Simulation summary

ωB97M-V//PBE0-D3(BJ) gives the gas-phase reaction MoCl4(PMe3)2 + NH3 → MoCl3(NH2)(PMe3)2 + HCl (remark: not checked against measurements; a lower saddle may have been missed; the barrier from the reactants' complex may be much higher) an apparent enthalpy barrier of the single step at 298 K, relative to infinitely separated reactants of 55.8 kJ mol⁻¹, a one-step Gibbs activation energy at 298 K and 1 bar with respect to the free reactants of 107 kJ mol⁻¹, a one-step Gibbs activation energy at 500 K and 1 bar with respect to the free reactants of 142 kJ mol⁻¹ and a one-step Gibbs activation energy at 700 K and 1 bar with respect to the free reactants of 177 kJ mol⁻¹.
CCSD(T)//ωB97X-D3(BJ) gives the gas-phase reaction between WO2Cl2 and Si2H6 yielding the addition product WO(SiH3O)(SiH3)Cl2 (remark: not checked against measurements; its basis overbinds saddles with such heavy atoms, so the barrier is probably too low) an activation enthalpy at 298 K relative to the separated reactants on the singlet surface of 118.5 kJ mol⁻¹.
r²SCAN-D4//ωB97X-D3(BJ) gives the gas-phase reaction MoO2Br2 + Si(OH)(NH2)3 → MoO2(OSi(NH2)3)Br + HBr (second reactant: a molecular model of a silanol on nitride; surface modeled: silicon nitride) (remark: not checked against measurements; the saddle lies below the separated products; another of the model's groups binds in the highest saddle, which may lie too low) an activation enthalpy at 298 K relative to the separated reactants on the singlet surface of -16.0 kJ mol⁻¹.
r²SCAN-D4//PBE0-D3(BJ) predicts that the gas-phase reaction Ru(thd)2(CO)2 + NH3 → Ru(NH2)(thd)(CO)2 + Hthd (thd: 2,2,6,6-tetramethyl-3,5-heptanedionato) (remark: not checked against measurements; the saddle lies below the separated products; the barrier from the reactants' complex may be much higher) has an apparent enthalpy barrier of the single step at 298 K, relative to infinitely separated reactants of 138.7 kJ mol⁻¹.
PBE0-D3(BJ)//ωB97X-D3(BJ) gives the gas-phase insertion BBr3 + SiCl2 → BBr2SiBrCl2 (remark: the same calculation in ωB97M-V missed its lab check on activation energies) an activation enthalpy at 298 K relative to the separated reactants on the singlet surface of -15.1 kJ mol⁻¹.
r²SCAN-D4//PBE0-D3(BJ) gives the gas-phase reaction Ti(NMe2)3(NiPr2) → Ti(NHiPr)(NMe2)3 + propene (remark: not checked against measurements) a Δ‡H at 298 K (one step) of 264.2 kJ mol⁻¹.
CCSD(T)//PBE0-D3(BJ) predicts that the gas-phase reaction Ta(OMe)5 + HF → TaF(OMe)4 + MeOH (remark: not checked against measurements; the reactants first form a complex; a lower saddle may have been missed; the barrier from the reactants' complex may be much higher) has an apparent enthalpy barrier of the single step at 298 K, relative to infinitely separated reactants of -32.8 kJ mol⁻¹.
ωB97M-V//ωB97X-D3(BJ) gives the gas-phase reaction Mo(CO)5 + Si(OH)(NH2)3 → MoH(OSi(NH2)3)(CO)5 (second reactant: a molecular model of a silanol on nitride; surface modeled: silicon nitride) (remark: not checked against measurements) an activation enthalpy at 298 K relative to the separated reactants on the singlet surface of 76.6 kJ mol⁻¹.